First-principles data

We ran RPBE on Mg interface diffusion at the Mo(110) ∥ TiN(111) CSL interface (Ti termination) (coincidence-site match of 14:13 surface cells, θ = 0.8°, TiN strain 0.2%, -2.7%) (remark: the same calculation in r2SCAN missed its lab check; an idealized interface) and found that its relative energy of substitutional Mg, referenced to the most stable Mg state there is 0.00 eV, its energy of the Mg_Mo–V_Mo pair relative to the most stable Mg state there is 2.23 eV and its interstitial or interstitialcy Mg defect energy, with the most stable Mg state there as zero is 4.53 eV.